Calculated properties

1. hydrogenated a-SiCN containing 21 atom % H (Si46N32C26H28 supercell), one Xe atom, at one cell's bottleneck, in a ring of 10 Si, 6 C and 4 N atoms, centred 1.83 Å from the nearest atom of the undisturbed glass, closest contact Xe to H 2.49 Å: transition-state theory on r2SCAN+rVV10 (remark: not checked against measurements; the glass is a bond-switching model; uncertain by an order of magnitude or more; a real film may be far more permeable) log10 of that cell's dilute-gas permeability in mol/(m s Pa) at 25 °C -42.1, log10 of that cell's dilute-gas permeability in mol/(m s Pa) at 200 °C -31.8, log10 of that cell's dilute-gas permeability in mol/(m s Pa) at 400 °C -26.6
2. vitreous LaAlO3, one H2 molecule: transition-state theory on r2SCAN on r2SCAN+rVV10 geometries (remark: not checked against measurements; a learned potential made the glass; for the intact gas, which may also react with the glass; uncertain by an order of magnitude or more; a real film may be far more permeable; in some cells the gas reacts beyond the saddle, or a lower path may be missing) lg P at 25 °C (permeability P in mol/(m·s·Pa), dilute permeant, median over 5 cells) -40.0, lg P at 200 °C (permeability P in mol/(m·s·Pa), dilute permeant, median over 5 cells) -30.3, lg P at 400 °C (permeability P in mol/(m·s·Pa), dilute permeant, median over 5 cells) -25.5